Simulation summary

Compound; Space group; Case; Functional; Remark; Result
Ce2NiGe; No. 11; -; GGA-PBEsol; -; DOS within ~0.2 eV of EF 2.091 states/eV per atom
Sc2Hf2CoIrCu2; No. 115; biaxially strained by +4.5% in the (100) plane; GGA-PBEsol; -; "DOS within ~0.2 eV of EF 0.774 states/eV per atom; energy difference ΔE with respect to the unstrained lattice 39.12 meV atom⁻¹; average in-plane normal stress (+ tensile, − compressive) 8.019 GPa"
VPt4Si5; P3m1; +2.4% biaxial strain in the (0001) plane, other dimensions held; HSE; -; "DOS within ~0.2 eV of EF 0.252 states/eV per atom; energy difference ΔE with respect to the unstrained lattice 22.09 meV atom⁻¹; average in-plane normal stress (+ tensile, − compressive) 8.678 GPa"
PuAl2; No. 191; -; WC; not the ground state; "DOS within ~0.2 eV of EF 1.489 states/eV per atom; mean magnitude of the group velocity on the Fermi surface 2.189 10⁵ m/s; spin polarisation of the electronic states near the Fermi level 60.27 %; largest local spin magnetic moment μ_spin 4.740 μB"
Rh2TiGe; No. 225; -; rSCAN; -; "DOS within ~0.2 eV of EF 1.236 states/eV per atom; mean magnitude of the group velocity on the Fermi surface 1.796 10⁵ m/s"
C15 ScNi2; -; at 10 GPa; AM05; -; DOS within ~0.2 eV of EF 0.642 states/eV per atom
Ga3AlNAs3; No. 160; -; HSE; -; DOS within ~0.2 eV of EF 0.042 states/eV per atom
Sr4Au3Sb; No. 139; biaxially strained by -2% in the (001) plane; HSE; -; "DOS within ~0.2 eV of EF 0.461 states/eV per atom; energy difference ΔE with respect to the unstrained lattice 6.267 meV atom⁻¹; average in-plane normal stress (+ tensile, − compressive) -1.723 GPa"
RuCo5; No. 65; -; GGA-PBEsol; -; "DOS within ~0.2 eV of EF 1.626 states/eV per atom; spin polarisation of the electronic states near the Fermi level -11.01 %; GH 129.9 GPa; E_VRH 323.8 GPa; largest local spin magnetic moment μ_spin 1.290 μB; isotropic Poisson ratio (VRH) 0.246"
manganese monosilicide (MnSi); No. 221; -; r2SCAN+SOC; -; DOS within ~0.2 eV of EF 0.906 states/eV per atom
ZrPtAl; P-62m; -2% uniaxial strain along [1-100]; HSE12s+SOC; doubtful: the average over energy may be far from the value at the Fermi level itself, and can even change the other way; DOS within ~0.2 eV of EF 0.537 states/eV per atom
LaPd3Ni2; No. 191; -; LDA+SOC; -; DOS within ~0.2 eV of EF 1.013 states/eV per atom
Ba2SnBi2; No. 71; -; OFR2; -; DOS within ~0.2 eV of EF 0.479 states/eV per atom
Ga4NAs3; No. 8; -; GGA-PBEsol; -; DOS within ~0.2 eV of EF 0.061 states/eV per atom
Ni5Li2Sn; No. 139; -; vdW-DF-cx; -; DOS within ~0.2 eV of EF 0.593 states/eV per atom
Y4Hf3; No. 139; -; rMS-RPBEl; doubtful: the average over energy may be far from the value at the Fermi level itself, and can even change the other way; DOS within ~0.2 eV of EF 1.558 states/eV per atom